| formula | system | functional | remark | bond length Br-Ta (to the surface) [Å] | height above the adsorbate-free surface's top heavy atom [Å] |
|---|---|---|---|---|---|
| uncovered, distorted (100) face of TaN in its cubic phase | Br atom (bonded to Ta of the surface) of reacted HBr (split into Br (on Ta) and H (on Ta)), surface coverage 0.65 nm⁻² | r²SCAN+rVV10 | the thin slab distorts; the surface is metastable, as it has a lower form; other products may be lower | 2.56 | 2.0 |